Simulation summary

r2SCAN with HSE06 band edges run on huntite-type yttrium aluminium borate, Si(Al) finished: emission linewidth at 300 K for hole capture by the 0 charge state = 1.11 eV